α-Fe, (110) facet, film thickness 5.9 Å by GGA-PBEsol => net magnetic moment 2.50 μB/atom
WMoP₂Cl₂ [P3m1], Se_Cl defect (next to 3 Mo), 1 in every 8 substituted by PBE+D3(BJ) => lattice constant a 3.152 Å, lattice constant c 12.12 Å, mean distance from the doped site to its 3 nearest neighbours 2.520 Å, change in volume per atom -0.252 %
Li₂GaPTe, (110)-oriented film, film thickness ~10 Å, plane indexed on the ordered lattice, Na replacing the outermost Li atoms by GGA-PBE => mean distance to the nearest neighbour 2.557 Å, height between the outermost atoms 9.621 Å, distance from a replaced site to the nearest atom of the rest of the film 2.619 Å
HfZr₃Si₂N₈ [Pm] by PET-OMat-S+D3(BJ) (machine-learned potential) => volume 14.3 Å³/atom
BiBr₃ [C2/m] by rev-vdW-DF2 => mean electron effective mass 0.60 m_e
ordered Cs₀.₅K₀.₅F [P4/mmm] by PET-MAD-S 1.6+D3(BJ) (machine-learned potential) => energy of mixing from CsF and KF in the Fm-3m structure 69.21 meV/atom
NiCuAl [P3m1] by GGA-PBE (remark: without LO-TO splitting) => highest zone-center phonon frequency 331 cm-1
MgZnTe2 [P3m1], (11-20) surface, 8.8 Å film by HSE06@PBE => calculated band gap 3.02 eV